Simulation summary

When bis(dimethylamino)dimethylsilane adsorbed on bare cubic TaN(100), distorted (1.54 nm² supercell) is calculated with r2SCAN+rVV10 (remark: a structure isn't fully relaxed; the ideal slab's distortion is peculiar to this cell), the change in the cell's dipole moment on adsorption (positive if its positive end points outward) is 0.47 e Å, the Φ(with adsorbate) − Φ(without adsorbate) is -0.58 eV, the ΔE<sub>ZPE</sub> of adsorption is 0.11 eV and the entropy of adsorption in the harmonic approximation at 250 °C and 1 bar is -269 J/(mol K).
When dimethylbis(methylcyclopentadienyl)hafnium adsorbed on bare Ru(0001) (1.57 nm² cell) is calculated with r2SCAN+rVV10 (remark: the adsorbed molecule has a nearly broken bond), the change in the cell's dipole moment on adsorption (positive if its positive end points outward) is 1.24 e Å, the Φ(with adsorbate) − Φ(without adsorbate) is -1.46 eV, the ΔE<sub>ZPE</sub> of adsorption is -0.24 eV and the entropy of adsorption in the harmonic approximation at 250 °C and 1 bar is -227 J/(mol K).